Calculated properties

Compound; Space group; Method; Result
CaFe2O4-type monocalcium gallate; -; the study of doping limits (r²SCAN, against HSE06's band edges); "lowest Fermi level attainable by p-type doping, referenced to the VBM 1.24 eV; n-type doping limit (E_CBM − E_F) 1.16 eV"
ZnMg2O3; Immm, orthorhombic; the study of doping limits (r²SCAN, against HSE06's band edges); "lowest Fermi level attainable by p-type doping, referenced to the VBM 0.29 eV; n-type doping limit (E_CBM − E_F) 0.91 eV; doping limit (lesser of n-type and p-type) 0.29 eV"
Bi4O7; P-1; the study of doping limits (r²SCAN, against HSE06's band edges); lowest Fermi level attainable by p-type doping, referenced to the VBM 0.61 eV
beryllium diphosphide; I4_1/amd, tetragonal; the study of doping limits (r²SCAN, against HSE06's band edges); "lowest Fermi level attainable by p-type doping, referenced to the VBM -0.82 eV; n-type doping limit (E_CBM − E_F) -1.814 eV"
TiLaNaO4; Cmc2_1, orthorhombic; the study of doping limits (r²SCAN, against HSE06's band edges); "lowest Fermi level attainable by p-type doping, referenced to the VBM 2.21 eV; n-type doping limit (E_CBM − E_F) -0.42 eV"
AgAcOSe; P4/nmm, tetragonal; the study of doping limits (r²SCAN, against HSE06's band edges); "lowest Fermi level attainable by p-type doping, referenced to the VBM -0.55 eV; n-type doping limit (E_CBM − E_F) 0.72 eV"
CdSnSbP; I212121; the study of doping limits (r²SCAN+rVV10, against HSE06's band edges); "lowest Fermi level attainable by p-type doping, referenced to the VBM -0.12 eV; n-type doping limit (E_CBM − E_F) -0.48 eV"
InCdPSe; R3m, rhombohedral; the study of doping limits (r²SCAN, against HSE06's band edges); "lowest Fermi level attainable by p-type doping, referenced to the VBM 0.53 eV; n-type doping limit (E_CBM − E_F) -0.56 eV"